Calculated properties

Crystal & Case & Method & Shortest Hf-Ir bond length between adsorbate and surface [angstrom] \\
\hline
Hf(NEtMe)4 adsorbed on bare Ir(111) & non-dissociative adsorption, θ = 0.63 nm⁻² & vdW-DF2 & 3.00 \\